PBEsol on HSE06 geometries gives C on O's site next to Sr on Zr's site in monoclinic ZrO2 [P21/c] (charge -1, spin 1/2, on the O site with 3 Zr at a mean 2.09 Å, about C1 symmetry, nucleus: Zr with 7 O at 2.05 to 2.27 Å, 3.13 Å from the atom with the most spin) (remark: the isotropic part lacks core polarization) an anisotropic component (A∥ − A_iso)/2 of the ⁹¹Zr hyperfine tensor of -2.38 MHz.
rev-vdW-DF2 gives the band of the rock of CH3 bonded to Si (the 2nd highest in wavenumber of 3 such; one mode per cell) at the reacting site after the step O-H* + SiMe3(NEt2) → O-SiMe2(NEt2)* + CH4 on a-SiO₂ surface at a coverage of 4.1 OH/nm² (cell area 1.5 nm²) (remark: not checked against measurements; one small patch, and a learned potential made the glass; the product may have lower forms) an out-of-plane IR intensity per cell of 1.5 km/mol.
LAK on r²SCAN geometries gives an O atom (bonded to 3 Ga and 1 Zn; 3.47 Å from the defect) at interstitial H (charge -1; as H on metal; nearest metals Zn at 1.7 Å, Ga at 1.7 Å, Zn at 2.5 Å, Ga at 2.9 Å and Ga at 3.1 Å) in amorphous gallium zinc oxide with an atomic Ga:Zn ratio of 5:1 (remark: such values missed their lab check; a learned potential made the glass; usually not the lowest form at this charge) a C_Q(¹⁷O) of 3.31 MHz.
LAK on r²SCAN geometries predicts that an O atom (bonded to 2 In and 1 Ga at 1.86 to 2.12 Å) in amorphous indium gallium zinc oxide with an atomic ratio of In:Ga:Zn = 4:1:1 (no defects, quench #7) (remark: such values missed their lab check; a learned potential made the glass) has a C_Q(¹⁷O) of 3.77 MHz.
RPBE//rev-vdW-DF2 gives Ru(Me-amd)2(CO)2 adsorbed on Ru(0001) precovered with 4.4 C2H5 per nm² (1.59 nm² cell, Me-amd: N,N'-dimethylacetamidinate) (remark: the same calculation in rev-vdW-DF2 missed its lab check on clean surfaces; the layer rearranges into a higher form than its reference, and a lower one may exist; the search may have missed a lower arrangement of the layer; it binds differently on the clean surface) a change in adsorption energy relative to the clean surface (positive = weaker binding) of 3.49 eV.
r²SCAN on r²SCAN+rVV10 geometries predicts that a C atom (bonded to 4 C) of intact adsorbed dicobalt hexacarbonyl tert-butylacetylene on OH-terminated m-HfO₂(1̄11) (terminal OH: 2.3 nm⁻², bridging OH: 2.3 nm⁻²) (adsorbed at an areal density of 0.76/nm²) has a ground-state QTAIM charge of C of 0.15 e.
RPBE//rev-vdW-DF2 gives cleavage of SiCl₄* into SiCl₃* and Cl* on CsCl-structured RuSi(110) with Ru/Si termination and 12.3 preadsorbed F per nm² (surface cell area 0.97 nm²) (remark: the surface itself rearranges; the layer rearranges into a lower form than its reference; an adsorbed state may be short-lived; the layer has a lower arrangement that the search missed; counts from the reactant's rearranged layer; the top may be too high, as its layer is in a higher form than the reactant's; may include a further rebuilding of the surface; only an estimate, as no saddle converged; DFT didn't follow the whole path; the reactant is unbound in this method, so this means little) a barrier height from the adsorbed reactant to the transition state of 5.30 eV.
DFT (r2SCAN) predicts that polar orthorhombic (Pca21) Hf0.5Zr0.5O2 with Sr on 6.25% of the cation sites and W on 6.25% of the cation sites (stress-free, one quasi-random Hf14Zr14Sr2W2O64 cell, single domain, axis 1 the long one and 3 along the polarization as counted from fluorite) (remark: not checked against measurements) has an e33 of -1.81 C/m2, an e31 of -2.92 C/m2, an e32 of -1.97 C/m2, an e15 of -0.40 C/m2 and an e24 of 0.65 C/m2.
DFT (r2SCAN) predicts that (101̄0) cleavage of Hf (hafnium) [P6₃/mmc] (split where the atomic layer spacing is 1.84 Å) (remark: r2SCAN probably overstates the clean faces' magnetism) has a traction at a rigid opening displacement of 0.15 Å of 9.58 GPa, a traction at a rigid opening displacement of 0.3 Å of 16.3 GPa, a traction at a rigid opening displacement of 0.45 Å of 19.7 GPa, a traction at a rigid opening displacement of 0.6 Å of 21.1 GPa, a traction at a rigid opening displacement of 0.72 Å of 21.3 GPa and a traction at a rigid opening displacement of 0.8 Å of 21.2 GPa.
r²SCAN+rVV10 gives the etch step (*N)2(*NH)SiF + HF(g) + HF(g) → (*N)(*NH)SiF2 + *NH + HF(g) (HF breaking the Si-N back bond (to *N), with a second HF as the proton's relay) on amorphous Si3N4 with 4.3 NH2 and 4.3 NH per nm² (at the Si that starts bonded to F at 1.61, N at 1.70, N at 1.78 and N at 1.82 Å, whose 1.78 Å bond breaks, 1.16 nm² cell) (remark: not checked against measurements; its edge-sharing tetrahedra may be unusually reactive; one patch of a glass that a learned potential made; one site of one small amorphous model; the surface is metastable, as it has a lower form) a relative energy of the separated products (separated reactants = 0) of -1.39 eV and a ΔE (separated reactants → adsorbed products) of -1.96 eV.
r²SCAN with HSE06 band edges gives Ga incorporated on the Sn sublattice (GaSn) in ordered inverse spinel zinc orthostannate [P4₁22] (remark: may be too deep; the host's gap may be too narrow; the carriers probably lie mostly on the host's atoms; this method missed its lab check) an acceptor ionization energy (0/-) of 1.20 eV and a (0/-) CTL below the CBM of 2.07 eV.
rev-vdW-DF2 predicts that a bilayer of GaSe-type Ga2SSe (S-Ga-Ga-Se from the bottom) on H-MoTe2 in AbA CbbC stacking (site letters run upward, cations lowercase and anions uppercase, layers constrained to equal in-plane lattice constants) (remark: not checked against measurements) has a theoretical band gap of 0.96 eV.
r²SCAN + T-matrix and Boltzmann transport predicts that interstitial Mn (Mnᵢ) in sapphire (alumina) (q = +3, 2 unpaired e⁻, directional avg., excl. free-carrier scattering) (remark: this method missed its lab check on dopants that give free carriers; the defect's scattering is probably a little low; leaves out scattering by the defect's spin or reorientation) has a lattice thermal conductivity (LTC) with 1 × 10^17 defects/cm^3 at T = 300 K of 39.5 W/m-K, a lattice component of the thermal conductivity at 300 K with 1 × 10¹⁸ defects per cm³ of 39.3 W/m-K, a phonon contribution to the thermal conductivity at 300 K with 1 × 10¹⁹ defects per cm³ of 37.7 W/m-K, a κL at 300 K with 1 × 10²⁰ defects/cm³ of 28.5 W/m-K and a phonon thermal conductivity at 300 K and a defect density of 1 × 10²¹ cm⁻³ of 14.0 W/m-K.
DFT (r2SCAN) gives ZrN (zirconium nitride) [Fm3̄m] (relaxed [100] tensile loading at a fixed hydrostatic pressure of 4 GPa, with the pressurized crystal as the stress and strain reference) a lateral strain ε_lat normal to the plane containing the load axis and [010] at 1% longitudinal tensile strain of -0.2 %, a lateral strain ε_lat normal to the plane containing the load axis and [010] at 2.5% longitudinal tensile strain of -0.4 %, a lateral strain ε_lat normal to the plane containing the load axis and [010] at 5% longitudinal tensile strain of -0.8 % and a lateral strain ε_lat normal to the plane containing the load axis and [010] at 7.5% longitudinal tensile strain of -1.1 %.
HSE06 ΔSCF on r²SCAN+rVV10 geometries predicts that an N atom (bonded to 2 C and Sn, and to Ga of the surface; one of 2 alike) of intact adsorbed Sn(NMe2)4 on bare GaN(10-10) (coverage 1.01 per nm²) (remark: not checked against measurements) has a N 1s core-level shift relative to N bonded to 2 C and Sn in gas-phase Sn(NMe2)4 of 0.11 eV.
PBEsol with a finer k-mesh on r²SCAN+rVV10 geometries predicts that tetragonal (P4mm) PbZr₀.₅Ti₀.₅O₃(001) sandwiched between short-circuited Pd(001) electrodes (17 cation planes, (Zr,Ti)O₂-terminated ordered alloy, face-centred cubic Pd strained to fit the film, abrupt monodomain) (remark: the same calculation in HSE06 missed its lab check; sensitive to spin) has an EC − EF at the interface that the polarisation points away from of 1.47 eV, an EC − EF at the interface that the polarisation points towards of 0.35 eV, a Schottky barrier for holes ΦBp (P away from the contact) of 0.93 eV and a hole Schottky barrier height with polarization pointing toward the interface of 2.06 eV.
DFT (r2SCAN) gives an O vacancy with 2 N in place of 2 O beside it near the interface of orthorhombic Hf0.5Zr0.5O2(100) on amorphous Al2O3 (0.0 Å into the a-Al₂O₃ from interface 1) (remark: one site in one model; a metastable level in HSE06; the defect moves or rebonds away from this site; includes a wider rearrangement of the stack; the same calculation in HSE06 missed its lab check) an Et − EV (+1/0, o-Hf₀.₅Zr₀.₅O₂) of 1.97 eV.
hybrid DFT (HSE06) predicts that Pd on Ti's site in rutile TiO2 [P42/mnm] (charge +1, spin 1/2, about C1 symmetry, nucleus: Pd with 6 O at 1.94 to 1.98 Å, part of the defect, 1.94 Å from the atom with the most spin) (remark: a lower, rearranged state exists) has a Voronoi atomic spin population ρ of 0.077 electrons, a s-orbital spin population in the atom's PAW sphere of -0.001 electrons, a p-orbital spin population in the atom's PAW sphere of -0.003 electrons and a d-orbital spin population in the atom's PAW sphere of 0.079 electrons.
LAK on r²SCAN geometries predicts that an O atom (bonded to 3 In and 1 Zn; 2.59 Å from the defect) at an O vacancy with one H 2.0 Å away (charge -1; as H on metal; the missing O was bonded to 1 In, 1 Ga and 1 Zn; the metals nearest to the vacant site are Zn at 1.6 Å, Ga at 1.7 Å, In at 2.3 Å, Zn at 3.4 Å and In at 3.4 Å) in amorphous In-Ga-Zn oxide (In:Ga:Zn = 5:1:6) (remark: such values missed their lab check; a learned potential made the glass; it may ionize in a larger cell; metals trap two of the electrons, and in HSE06 such forms are almost never as stable as charge +1) has a C_Q(¹⁷O) of -2.89 MHz.
r²SCAN+rVV10//rev-vdW-DF2 gives surface decomposition of CHCHNH* to CHCHN* + H* on the Al termination of Ni₂Al₃(101̄1) (remark: not checked against measurements) a reaction energy E_rxn, non-interacting separate adsorbates of 0.02 eV.
DD-PBE0 on HSE06 geometries gives Be on Si's site next to vanadium (V, which isn't a vacancy) on Si's site in 4H-SiC [P63mc] (4H polytype, charge 0, spin 1/2, on the hexagonal site of Si and the quasi-cubic site of Si, about C1 symmetry, nucleus: Si with 4 C at 1.86 to 1.90 Å, 1.86 Å from the atom with the most spin, the highest in isotropic coupling's size of 3 such) (remark: the isotropic part lacks core polarization) a ²⁹Si Fermi contact term of 24.5 MHz and a silicon-29 dipolar hyperfine coupling constant (A∥ − A_iso)/2 of -1.35 MHz.
optB88-vdW//rev-vdW-DF2 predicts that the reaction IrCp(CO)2* → IrCp(CO)* + CO* on Ir(211) precovered with 7.7 NH per nm² (surface cell area 1.82 nm²) (remark: the same calculation in rev-vdW-DF2 missed its lab check on clean surfaces' barriers) has a barrier height from the adsorbed reactant to the transition state of 0.43 eV, a transition-state energy relative to the gas-phase reactant of -2.31 eV and a TS energy shift, covered minus clean surface, gas-referenced of 2.35 eV.
DFT (r2SCAN) predicts that an O atom (bonded to 2 In and 1 Zn; to 3 In and 1 Zn without the defect; 3.50 Å from the defect) at an O vacancy holding one H (charge +1; as H on metal; the missing O was bonded to 4 In; nearest metals In at 2.0 Å, In at 2.4 Å, In at 2.5 Å, In at 2.7 Å and Zn at 3.1 Å) in amorphous indium zinc oxide with an atomic In:Zn ratio of 5:1 (remark: not checked against measurements; a learned potential made the glass; without the cell's charged background, about 0.2 eV higher per unit of positive charge; with the core hole its sign may differ) has an initial-state contribution to the O 1s binding energy shift from the average over O atoms in the defect-free film of -0.49 eV and an initial-state O 1s core-level shift (CLS) from the same atom's binding energy in the pristine structure of -0.17 eV.
DFT (r2SCAN) gives the N–Ti complex (NO–TiIn) in c-indium oxide (+2 charge state, on the indium site with 6 oxygen neighbors between 2.13 and 2.23 Å) an O Bader charge (one atom, 4.4 Å from the defect center) of -1.27 e and an O Bader charge (one atom, 4.6 Å from the defect center) of -1.27 e.
DFT (r2SCAN) gives an H atom (neighbours Ga at 1.77 Å (which has 4 O), Ga at 1.77 Å (3 O); nearest O at 2.50 and 2.52 Å) at an O vacancy holding two H (charge +2; as one H on metal and a hydroxyl; the missing O was bonded to 2 Ga and 1 Zn; nearest metals Ga at 1.7 Å, Ga at 1.9 Å, Zn at 2.3 Å, Zn at 2.7 Å and Ga at 3.4 Å) in amorphous Ga-Zn oxide (Ga:Zn = 1:1) (remark: such values missed their lab check, which had only other elements; a learned potential made the glass) a ²H quadrupole coupling constant C_Q of 0.071 MHz and an EFG asymmetry parameter η of 0.11.
DFT (r2SCAN) gives InAlP₂(P-4m2):O_P 1.56%, 3.4×10²⁰ cm⁻³ (long-range-ordered alloy, regularly spaced neutral dopants, constrained to the pristine r2SCAN cell, no SO coupling) (remark: not checked against measurements) a height of the conduction valley at 0.21 of the Γ-to-Z distance above the conduction band minimum in the pristine host of 0.134 eV, a doped-minus-undoped energy of the conduction valley at 0.21 of the way from Γ to Z relative to the conduction band edge of -0.009 eV, a R electron valley energy relative to the conduction band bottom in the undoped host of 0.267 eV and a change on doping in the energy of the conduction valley at R relative to the band edge of 0.013 eV.
DD-PBE0 on HSE06 geometries predicts that In on P's site in zinc-blende InP [F-43m] (charge +2, spin 1, about C3v symmetry, nucleus: P with 4 In at 2.52 to 2.57 Å, 4.3 Å from the atom with the most spin, mean of 6 alike) (remark: the ground state is unsure) has a Voronoi atomic spin population ρ of 0.061 electrons.
optB88-vdW//rev-vdW-DF2 predicts that the reaction Rh(CH2CHCH2)* → Rh* + CH2CHCH2* on Si-terminated MnP-type RhSi(011) (axes b < a < c) precovered with 15.2 Si per nm² (surface cell area 1.58 nm²) (remark: the same calculation in rev-vdW-DF2 missed its lab check on clean surfaces' barriers; the saddle has no imaginary mode on a rigid slab; the surface itself rearranges; the clean surface's value is doubtful) has a TS energy shift, covered minus clean surface, gas-referenced of -1.16 eV.
DFT (r2SCAN) predicts that the 13 O atoms (those within 4 Å of the defect) at interstitial H (charge -1; as H on metal; nearest metals In at 1.8 Å, Ga at 1.9 Å, Ga at 2.6 Å, In at 2.7 Å and Ga at 3.2 Å) in amorphous In-Ga oxide (In:Ga = 1:2) (remark: not checked against measurements; a learned potential made the glass; usually not the lowest form at this charge; without the cell's charged background, about 0.2 eV higher per unit of positive charge) has an average defect-induced change in the initial-state O 1s binding energy of the same atoms of -0.15 eV.
RPBE gives diffusion of the Mn_W-V_W complex in α-tungsten (path: the lowest for long-range travel) (remark: the same calculation in PBEsol missed its lab check) a minimum eigenvalue of ΔPij = Pij(saddle) − ⟨Pij(ground state)⟩, averaged over orientations, P being the elastic dipole tensor (positive for expansion) of -6.0 eV, an intermediate principal value of the saddle-point elastic dipole tensor relative to the orientation-averaged ground state (positive = expansive) of 1.9 eV and a highest principal value of the activation elastic dipole tensor (saddle point minus orientation-averaged ground state, positive for expansion) of 2.2 eV.
DFT (r2SCAN) predicts that an additional titanium atom in the amorphous Pd₈₀Si₂₀ matrix (relaxation started from the biggest holes in the network, averaged over sites) (remark: a learned potential made the glass) has a net atomic charge of Ti from Bader analysis, saddle point of the easiest hop of 1.56 e, a Bader volume of Ti at the transition state of the easiest hop of 9.4 Å³, a magnetic moment of Ti at the saddle point of the jump with the lowest migration barrier of 0 μB and a distance from Ti to its nearest atom at the easiest hop's saddle of 2.38 Å.
RPBE-D3//r²SCAN+rVV10 gives RuO4 adsorbed on Si(100)-(2×1), with one NH2 and one H on each dimer, and every NH2 on the same side of the row (coverage 0.85 per nm², intact) (remark: not checked against measurements; the gap nearly closes, so it's sensitive to the cell and method; at best metastable, as a reacted form is lower in r2SCAN+rVV10; a bond of the surface opens) an E_slab+ads − E_slab − E_ads,free of -2.27 eV.